First-principles data

1. In₃GaTe₂SeS (space group Cm): PBEsol+D3(BJ) (remark: doubtful: it includes the strain energy of another functional's geometry) energy of mixing from In4Te2SeS and Ga4Te2SeS in the Cm structure -3.574 meV/atom